DFT results

- diffusion of the interstitial H along the Σ5 (310)[001] symmetric tilt grain boundary in CsCl-type IrAl: RPBE (remark: not checked against measurements) segregation energy of the defect from the IrAl lattice interior (negative = trapped at the boundary) -1.42 eV
- diffusion of the Al self-interstitial along the coincidence interface of IrAl(110) with Ta-terminated WC-type TaN(0001), lattices matched 9:16 by surface cells, in-plane rotation 5.9°, TaN lattice strained to fit by -0.4% and -4.2%: RPBE (remark: the same calculation in r2SCAN missed its lab check; an idealized interface) segregation energy of the defect from the IrAl lattice interior (negative = trapped at the boundary) -3.68 eV